1. Ti3Mo2 (space group R-3m, rhombohedral): DFT-PBEsol density of states within about 0.2 eV of the Fermi energy 1.274 states/eV per atom, Voigt–Reuss–Hill shear modulus 56.47 GPa, Young's modulus (Voigt–Reuss–Hill average) 151.9 GPa, elastic stiffness coefficient c11 240.2 GPa, elastic stiffness coefficient c12 141.8 GPa, elastic stiffness coefficient c13 110.1 GPa
2. Ga2PAs (space group P21/m), neutral P vacancy, 32-atom cell, from the pure elements: r2SCAN+D3(BJ)-ATM+SOC (remark: doubtful: it includes the strain energy of another functional's geometry) E_f 2.62 eV
3. YRhSb (space group F-43m, cubic), (110) surface, t_film = 9.1 Å: AM05 E_vac − EF 3.09 eV
4. CaTi2O4-type magnesium aluminum oxide, sodium-for-aluminum substitution, doped with 8.33% sodium: DFT (r2SCAN) unit-cell parameter a 2.796 angstrom, b 9.270 angstrom, c-axis lattice parameter 9.439 angstrom, doped-site bond distance d_avg, averaged over the 6 nearest neighbours 2.152 angstrom, relative change in mean atomic volume 2.555 %
5. WCl3Br (space group C2/m, monoclinic): HSE06+D3(BJ) calculated highest occupied to lowest unoccupied eigenvalue gap 1.093 eV
6. Pt4AgCu5 (space group P4/mmm, tetragonal), (101) surface, t_film = 8.1 Å: DFT (r2SCAN) E_vac − EF 4.81 eV
7. Ti6Ir7Al16 (space group Fm-3m, cubic), vanadium-for-titanium substitution, 1 out of 6: mBEEF (remark: doubtful: the cell isn't fully relaxed) substitutional energy 0.64 eV
8. Mg3Au2In (space group P4/mmm, tetragonal), (101) surface, t_film = 9.4 Å: HSE03+SOC calculated electronic band gap 0.00 eV
9. Hf4Co7Ge6 (space group Im-3m): rMGGAC density of states within about 0.4 eV of the Fermi energy 0.515 states/eV per atom
10. NiAgCu2In8 (space group C222, orthorhombic), lithium-for-copper substitution (next to 8 In and 2 Ni), 1 out of 6: BEEF-vdW density of states within about 0.4 eV of the Fermi energy 0.398 states/eV per atom
11. RuCo2Al (space group Fm-3m, cubic): DFT (r2SCAN) E_f -0.26 eV per atom
12. titanite-type CaGe2O5 (space group C2/c), Cr substituting for Ge (6-fold site), 1 in 8: DD-r2SCANH calculated largest gap near EF 4.123 eV, calculated highest occupied to lowest unoccupied eigenvalue gap 4.123 eV, total spin moment per cell 2 μB, max. atomic spin moment ms 1.861 μB
13. Co5Ni4Cu2Ag (space group Cm, monoclinic): DFT-PBEsol (remark: doubtful: the cells may differ in a second way, such as a distortion that only some of them made, so their differences needn't come from the stated change) Co5Ni4Cu3–Co5Ni4Ag3 mixing energy (Cm endmembers as reference) 23.51 meV/atom
14. Mg2Cd2S3Se (space group Cm, monoclinic), (010) surface, t_film = 6.2 Å: hybrid DFT (HSE06) ionization potential (IP) 6.58 eV
15. Ti2N2O (space group Cmc2_1, orthorhombic), (010) surface, t_film = 12.0 Å: DFT-PBEsol ionization potential (IP) 4.65 eV
16. TiTa2Ru4Al, (110) film, about 9 Å thick, with Ga for the outermost Al: hybrid DFT (HSE06) calculated electronic band gap 0.00 eV
17. Zr5In (space group P-62m), Pb substituting for In, 1 in 6: DFT (r2SCAN) density of states within about 0.4 eV of the Fermi energy 0.928 states/eV per atom
18. LaCuAlSi2 (space group I-4m2, tetragonal), neutral lanthanum antisite on the aluminum site, 25 atoms per supercell: DFT (r2SCAN) density of states within about 0.4 eV of the Fermi energy 0.369 states/eV per atom
19. YZrSb (space group I4/mmm, tetragonal), gallium-for-antimony substitution, 1 out of 10: DFT (r2SCAN) substitutional energy 1.33 eV
20. ScZrN2 (space group P4/mmm, tetragonal): PET-OMat-S (machine-learned potential) volume 11.8 Å3/atom
21. FeTi2Si2 (space group C2/m): DFT (r2SCAN) volume 13.9 Å3/atom
22. ZrCoCu2 (space group I4/mmm, tetragonal), neutral boron interstitial, 36 atoms per supercell: hybrid DFT (HSE06) density of states within about 0.4 eV of the Fermi energy 0.311 states/eV per atom
23. tetradymite-type Bi2Te2Se, silicon-for-bismuth substitution, 1 out of 14: r2SCAN+D3(BJ) unit-cell parameter a 4.276 angstrom, c-axis lattice parameter 30.85 angstrom, doped-site bond distance d_avg, averaged over the 6 nearest neighbours 2.946 angstrom, relative change in mean atomic volume -1.694 %
24. CsRb4Br5 (space group Immm, orthorhombic), potassium-for-rubidium substitution (site 2 of 2), 1 out of 12: PET-OMat-S (machine-learned potential) substitutional energy 0.05 eV
25. IrIn6Se2S (space group P1, triclinic), bromine-for-selenium substitution (5-fold site), 1 out of 6: hybrid DFT (HSE06) (remark: doubtful: it includes the strain energy of another functional's geometry) substitutional energy -0.59 eV
26. Sc5Se8 (space group C2/m, monoclinic), neutral scandium self-interstitial, 26 atoms per supercell: DFT (r2SCAN) (remark: doubtful: the result may have an error that comes from the set-up or the analysis) largest displacement magnitude among host-lattice atoms 4.660 angstrom
27. Pt3In4 (space group R-3m, rhombohedral), gallium-for-indium substitution (7-fold site), 1 out of 16: PET-OMAD-S (machine-learned potential) substitutional energy -0.22 eV
28. AlBPSb (space group P3m1): PET-OMAD-S (machine-learned potential) bulk modulus K 87 GPa
29. reidite (zirconium orthosilicate) (space group I4_1/a, tetragonal), iridium-for-zirconium substitution, 1 out of 8: DFT (r2SCAN) (remark: doubtful: the cells may differ in a second way, such as a distortion that only some of them made, so their differences needn't come from the stated change) doped-site bond distance d_avg, averaged over the 8 nearest neighbours 2.247 angstrom
30. Sc3Zn7Ga2 (space group C2/m, monoclinic), (100) surface, t_film = 12.7 Å: DFT (LDA) density of states within about 0.2 eV of the Fermi energy 0.728 states/eV per atom
31. Sb2Se2Te (space group R-3m, rhombohedral), lithium-for-antimony substitution, 1 out of 26: PET-OMat-S (machine-learned potential) (remark: doubtful: it includes the strain energy of another functional's geometry) substitutional energy -1.08 eV
32. Mg2CuInS4 (space group I-42m, tetragonal): DFT-PBEsol directional harmonic mean hole mass ⟨1/mh*⟩⁻¹ 0.582 m0, Voigt–Reuss–Hill shear modulus 21.24 GPa, Young's modulus (Voigt–Reuss–Hill average) 57.54 GPa, elastic stiffness coefficient c11 81.54 GPa, elastic stiffness coefficient c12 59.27 GPa